Computed values

Within r2SCAN, MgRhIrZn in #216 is found to have a Rh 4d orbital occupancy per atom of 8.7, an E_F-referenced center of mass of the occupied Rh 4d partial DOS of -1.86 eV, an Ir 5d orbital occupancy per atom of 8.5, an E_F-referenced center of mass of the occupied Ir 5d partial DOS of -1.96 eV, a Zn 3d orbital occupancy per atom of 10 and an E_F-referenced center of mass of the occupied Zn 3d partial DOS of -6.57 eV.